DFT results

[PBEsol] DyHO2 [P21/m]: magnetic moment = 1.25 μB/atom
[PBEsol] Ni3PtFe3Mn [Cm, no. 8] (remark: not the ground state): magnetic moment = 1.47 μB/atom
[PBEsol] CuCo5 [P-6m2, no. 187]: magnetic moment = 1.29 μB/atom
[r2SCAN] Sc2Ni3MnGe4 [P-4m2], on the lattice of Y2Ni3MnGe4 (remark: doubtful): magnetic moment = 0.37 μB/atom
[mBEEF] RhReSr2O6 [R-3, no. 148]: magnetic moment = 0.20 μB/atom
[PBEsol+SOC] MoPtAgAl [F-43m]: magnetic moment = 0.26 μB/atom
[HSE06] Sn2Co4Mo3 [P-3m1, no. 164]: magnetic moment = 0.85 μB/atom
[PBEsol] Ni3CoFe4 [P4/mmm, no. 123]: magnetic moment = 1.67 μB/atom
[OFR2] VMgO3 [Cmcm, no. 63], -3% (010) biaxial strain: magnetic moment = 0.20 μB/atom
[r2SCAN] Nb2CoAl3 [Cmmm]: magnetic moment = 0.28 μB/atom
[PBEsol] Fe5BSi2 [I4/mcm]: magnetic moment = 0.96 μB/atom
[r2SCAN] TaNi7 [Fm-3m], +3% uniaxial strain along [110], other dimensions held (remark: doubtful): magnetic moment = 0.29 μB/atom
[r2SCAN] Fe6Hf2B [Fm-3m, no. 225]: magnetic moment = 0.99 μB/atom
[rVV10] C26H12Br4FeO2S12 [C2/c], -2% biaxial strain in the (001) plane: magnetic moment = 0.09 μB/atom
[r2SCAN] IrMn [P4/mmm], +1% biaxial strain in the (001) plane: magnetic moment = 0.00 μB/atom
[r2SCAN] TiCsI3 [P63/mmc, no. 194], +1% (10-10) biaxial strain: magnetic moment = 0.40 μB/atom
[r2SCAN] PdPtCo2 [Pmmm, no. 47]: magnetic moment = 1.20 μB/atom
[PBEsol+SOC] Mo2FeGaN [P4/mmm], on the lattice of Cr2FeGaN (remark: doubtful: a control may not isolate what it is meant to, or may not be quite as described): magnetic moment = 0.26 μB/atom
[LDA] SrCuO2 [Cmcm]: magnetic moment = 0.00 μB/atom
[LDA (VWN)] CsTmS2 [R-3m], +2% biaxial strain in the (0001) plane: magnetic moment = 0.50 μB/atom
[HSE06] ordered FeCoSi0.25Ge0.75 [Cc, no. 9]: magnetic moment = 1.31 μB/atom
[r2SCAN] Pd12Mn3Ta [P4/mmm, no. 123]: magnetic moment = 0.89 μB/atom
[r2SCAN] Fe3Co2Pt4Ni3 [P2/m]: magnetic moment = 1.42 μB/atom
[PBEsol] PtVSSe3 [P3m1, no. 156]: magnetic moment = 0.20 μB/atom
[HSE06] Zn12Cr [Im-3, no. 204] (remark: not the ground state): magnetic moment = 0.31 μB/atom
[vdW-DF-cx] FePt2Mn [Pmmm] (remark: not the ground state): magnetic moment = 1.85 μB/atom
[LDA (VWN)] AlCuCoRu [P4mm, no. 99], sheared by +6.75% between the [001] and [110] axes: magnetic moment = 0.31 μB/atom
[OFR2] Cr2P [Fm-3m, no. 225]: magnetic moment = 1.25 μB/atom
[LDA] NiUSb2 [P4/nmm, no. 129] (remark: not the ground state): magnetic moment = 0.39 μB/atom
[HSE12s] TiMnF6 [P-1, no. 2], -3% (010) biaxial strain: magnetic moment = 0.00 μB/atom
[PBEsol] Cu2NiCo3 [P4mm, no. 99], +1% (001) biaxial strain: magnetic moment = 0.89 μB/atom
[PBEsol] Ga2MnSbO8 [Cmmm, no. 65]: magnetic moment = 0.17 μB/atom